When Nb2SbO7F in Cmmm is calculated with DFT (r2SCAN), the first-neighbor distance r(Sb–O) is 1.91 Å, the first-neighbor distance r(Nb–O) is 1.92 Å and the first-neighbor distance r(Nb–F) is 2.10 Å.